GeO8SiSnZr in Pm, monoclinic by WC (remark: doubtful: it includes the strain energy of another functional's geometry) => energy relative to the composition-weighted average of Sn2GeSiO8 and Zr2GeSiO8 in their Pm forms 2.498 meV per atom